Simulation summary

crystal	system	theory	remark	electron trapping cross-section at 300 K, direct multiphonon mechanism, trap charge 0 before capture [cm²]	electron trapping cross-section at 150 K, direct multiphonon mechanism, trap charge 0 before capture [cm²]	electron trapping cross-section at 450 K, direct multiphonon mechanism, trap charge 0 before capture [cm²]	nonradiative electron capture coefficient at 300 K, direct multiphonon emission, for a center initially in charge state 0 [cm³/s]	local Arrhenius activation energy of the electron-capture cross-section σn at about 300 K, trap charge 0 before capture [eV]
beta-carborundum	Ag incorporated on the Si sublattice (Ag_Si), spin magnetic moments of 3 and 2 μB in charge states 0 and -1, respectively	HSE06 + one-dimensional multiphonon theory	the spin is unsure; from an extrapolated curve; such values missed their lab check badly, and real capture can be far faster	2.8e-16	3.1e-16	3.1e-16	5.8e-09	0.00